Simulation summary

[r²SCAN+rVV10] SbB5P6 in Amm2: N(E) within ~0.4 eV of EF = 0.270 states/eV per atom